- the gas-phase ion-pair formation e⁻ + SiCl(NCO) → Si(NCO)⁺ + Cl⁻ + e⁻: ωB97M-V//ωB97X-D3(BJ) (remark: not checked against measurements) thermochemical threshold energy at 0 K 7.67 eV
- gas-phase dissociative electron attachment e⁻ + BMe(OH2) → B(OH2) + CH3⁻: CCSD(T)//ωB97X-D3(BJ) (remark: not checked against measurements) thermochemical threshold energy at 0 K 3.86 eV
- gas-phase dissociative ionization e⁻ + nPr → C3H6⁺ + H + 2 e⁻, parent molecule: propyl radical: B2GP-PLYP-D3(BJ)//ωB97X-D3(BJ) (remark: not checked against measurements) thermochemical threshold energy at 0 K 10.87 eV
- the gas-phase dissociative electron attachment e⁻ + ZnMe(CH2Ph) → Zn(CH2Ph) + CH3⁻: B2GP-PLYP-D3(BJ)//ωB97X-D3(BJ) (remark: not checked against measurements) thermochemical threshold energy at 0 K 3.03 eV